{"formula": "VNbO5", "sg": "Pmn21", "case": "-3% [010] uniaxial strain, lateral dimensions fixed", "xc": "PET-OMat-S (machine-learned potential)", "energy difference ΔE with respect to the unstrained lattice [meV/atom]": 4.802, "axial stress under uniaxial loading (tensile positive) [GPa]": -4.213}